First-principles data

compound & case & method & remark & O 1s core-level binding energy shift relative to the O average in the defect-free film [eV] \\
\hline
amorphous InGaZnO$_{4}$ generated with a cooling rate of 270 K/ps & O atom (neighbours Ga at 1.84 Å (which has 4 O), Zn at 1.97 Å (4 O), In at 2.08 Å (3 O); 2.93 Å from the defect) at an O vacancy holding one H (charge -1; as H on metal; the missing O was bonded to 1 In and 3 Zn; nearest metals In at 1.6 Å, In at 1.8 Å, Zn at 2.0 Å, Zn at 3.6 Å and In at 3.9 Å) & HSE06 ΔSCF on r2SCAN geometries & not checked against measurements; a learned potential made the glass; metals trap two of the electrons, and in HSE06 such forms are almost never as stable as charge +1; includes a lasting rearrangement of the glass; without the cell's charged background, about 0.2 eV higher per unit of positive charge & 0.64 \\